{"compound": "amorphous-phase InGaZnO4", "system": "O atom (bonded to 1 Ga and 2 Zn; 3.56 Å from the defect) at interstitial H (charge -1; as a hydroxyl; nearest metals Zn at 2.6 Å, Zn at 2.7 Å, In at 2.7 Å, In at 2.9 Å and Zn at 3.4 Å)", "method": "r2SCAN meta-GGA", "remark": "not checked against measurements; a learned potential made the glass; it may ionize in a larger cell; metals trap two of the electrons, and in HSE06 such forms are almost never as stable as charge +1; without the cell's charged background, about 0.2 eV higher per unit of positive charge; with the core hole its sign may differ", "O 1s binding energy shift in the initial-state approximation, relative to the O mean in the pristine film [eV]": -0.58, "defect-induced initial-state shift in the O 1s binding energy of the same atom [eV]": -0.03}